{"formula": "BaSe2S", "sg": "#9", "xc": "PET-MAD-S 1.6+D3(BJ) (machine-learned potential)", "remark": "doubtful: it relaxed to a cell whose proportions differ from the given one's by over 8%", "bulk modulus B0 [GPa]": 22}
{"formula": "GaInLi2S3Se", "sg": "#1", "xc": "DFT (PBEsol)", "effective mass of electrons [m_e]": 0.28}
{"formula": "PbSr3S4", "sg": "#221", "xc": "DFT (LDA)", "mean atomic volume [Å³ per atom]": 25.8}
{"formula": "IrCuZn4Si2", "sg": "P-6m2", "xc": "DFT (r2SCAN)", "density of states within about 0.2 eV of the Fermi energy [states/eV per atom]": 0.261}
{"formula": "AlGa2", "sg": "#123", "xc": "hybrid DFT (HSE06)", "calculated Eg [eV]": 0.00}
{"formula": "GaKCs2F6", "sg": "#225", "xc": "SevenNet-l3i5 (machine-learned potential)", "enthalpy of formation [eV atom⁻¹]": -2.88}
{"formula": "Nb3Co2Cu", "sg": "P-3m1", "case": "-1% uniaxial strain along [11-20]", "xc": "DFT (r2SCAN)", "remark": "without LO-TO splitting", "top zone-centre optical mode [cm⁻¹]": 255}
{"formula": "TiSi3O8", "sg": "#10", "xc": "DFT (PBEsol)", "mean atomic volume [Å³ per atom]": 8.5}
{"formula": "IrCu3", "sg": "Pmm2", "xc": "DFT (PBEsol)", "remark": "doubtful", "average Fermi velocity [10⁵ m/s]": 3.677}
{"formula": "CoW2Mo", "sg": "#40", "xc": "MS1", "net magnetization [μ_B/atom]": 0.48}
{"formula": "HfWGa", "sg": "Imma", "xc": "DFT (r2SCAN)", "mean atomic volume [Å³ per atom]": 17.3}
{"formula": "In5AlP4Sb2", "sg": "P3m1", "case": "+1.5% uniaxial strain along [1-100]", "xc": "DFT (PBEsol)", "calculated Eg [eV]": 0.00}
{"formula": "AlIn3Sb2As2", "sg": "#5", "xc": "HSEsol+SOC", "calculated Eg [eV]": 0.70}
{"formula": "Au2TaMg", "sg": "#139", "xc": "PET-OMat-S (machine-learned potential)", "bulk modulus B0 [GPa]": 136}
{"formula": "FeCu", "sg": "#65", "xc": "DFT (PBEsol)", "lowest q = 0 optical phonon frequency ν_opt (minus sign if imaginary) [cm⁻¹]": 178.4}
{"formula": "Pt3B2", "sg": "#167", "xc": "PBEsol+SOC", "density of states within about 0.2 eV of the Fermi energy [states/eV per atom]": 0.145}